Computed values

PBEsol predicts that Pb₂SSe (Pmn2₁) has a formation enthalpy of -0.53 eV atom⁻¹. r²SCAN predicts that NiLaC₂(010) (Amm2) (4.6-Å-thick slab) has a density of states N(E) averaged over approximately EF ± 0.2 eV of 0.721 states/eV per atom. HSE06@PBE predicts that Na₂S(110) (Fm-3m) (20.3-Å-thick slab) has a calculated minimum direct energy gap of 3.460 eV. PBE gives GaPd₂Sb(100) (Pmn2₁) (3.7-Å-thick slab) (remark: doubtful: it includes the strain energy of another functional's geometry) an E_surf of 0.86 J m-2. PBEsol predicts that the (010) surface of HfTiSi2 (P21/m) (3.7 Å film) has an average nearest-neighbor distance ⟨dNN⟩ of 2.523 Å, a height difference between the highest and lowest nuclei in the film of 2.124 Å and a shortest interatomic distance of 2.398 Å. PBEsol predicts that a Ru atom occupying a Mn lattice site in orthorhombic Al₆Mn (1 in every 4 substituted) has a lattice constant a of 7.488 Å, a cell parameter along the b axis of 6.447 Å, a c-axis lattice parameter of 8.790 Å, an average bond length at the dopant site (10 nearest neighbors) of 2.583 Å and a relative change in volume per atom of 0.885 %. rSCAN gives GaAl₃As₃Sb (Pm) (remark: doubtful: it includes the strain energy of another functional's geometry) an alloy formation enthalpy from the Pmm2 parent compounds Al₄As₃Sb and Ga₄As₃Sb of 2.095 meV atom⁻¹. PBEsol predicts that Y substituting for Pa in PaN (Fm-3m) (1 in 27) has a substitution energy E_sub of -0.22 eV. PBEsol gives a two-dimensional (2D) nanosheet of Ge₂SSe a calculated largest gap near EF of 0.994 eV and a calculated occupied-unoccupied gap of 0.994 eV. PBE predicts that Ga3PAsSb (P3m1) has a lattice constant a of 4.124 Å and a c-axis lattice parameter of 10.10 Å. PBEsol predicts that Cd₃MgS₂Se₂(010) (Cm) (6.3-Å-thick slab) has an average nearest-neighbor distance ⟨dNN⟩ of 2.478 Å, a height difference between the highest and lowest nuclei in the film of 4.664 Å and a shortest interatomic distance of 2.373 Å. PBEsol predicts that BaCaSr2Zr4O12 (Imm2) has an electron band mass of 0.74 m₀. PET-OMat-S (machine-learned potential) gives Mo₂WC₃ (Cm) (remark: without LO-TO splitting) a highest Γ-point phonon frequency of 662 cm⁻¹. PBEsol gives the (010) surface of monoclinic ZrO2 (P21/c) (10.5 Å film) a CBM depth below vacuum of 1.54 eV. Experiment gives ZrO2 (phase not stated) an electron affinity of 2.4 eV. HSE06 gives a two-dimensional (2D) nanosheet of Sn₃SSe₅ (remark: doubtful) a CBM depth below vacuum of 4.84 eV. LAK predicts that a neutral Si-site vacancy (site 11 of 11) in GeSi₁₁ (Cm) (36-atom supercell) (remark: doubtful: the moment doesn't fit the electron count, so bands are partly filled on this k-mesh) has a net spin magnetic moment per cell of 0.500 μ_B and a maximum site-projected spin moment of 0.193 μ_B. PBEsol gives AuAgK₄P₂ (C2/m) a D_calc of 3.983 g/cc, an average nearest-neighbor distance ⟨dNN⟩ of 2.852 Å, a lattice constant a of 7.515 Å, a cell parameter along the b axis of 9.748 Å, a c-axis lattice parameter of 5.955 Å and a conventional unit cell angle β of 90.44 deg. LDA gives a (010)-cut slab of PtTiSi₂ (~13 Å thick, indexed on the ordered crystal's axes, outermost Pt replaced by Pd) a workfunction of 4.79 eV. PBE gives a Zn atom occupying a Si lattice site (next to 2 Si, 2 Ti and 3 Zr) in PtTiZr₂Si₄ (Pm) (with 25% zinc) a density of states N(E) averaged over approximately EF ± 0.4 eV of 0.473 states/eV per atom. PBEsol predicts that PdPtGeSi(010) (Pmc2₁) (6.1-Å-thick slab) has an E_surf of 1.76 J m-2. PBE0@PBE gives the (11-20) surface of HgMgSeTe (R3m) (13.5 Å film) a calculated minimum direct energy gap of 2.261 eV. PBEsol gives SnSi₂Ge₃(11-20) (P3m1) (film thickness: 8.1 Å, termination: H) a CBM depth below vacuum of 3.42 eV. rev-vdW-DF2 predicts that PtSnS₂Se₂ (P2/m) has a volume of 22.5 Å³/atom. HSE06 predicts that Zr substituting for Ti in TiSiC2 (R3m) (under -1% of biaxial strain in the (0001) plane (on the ordered crystal's own axes), 1 in 16) has a calculated largest gap near EF of 2.068 eV and a calculated occupied-unoccupied gap of 2.068 eV.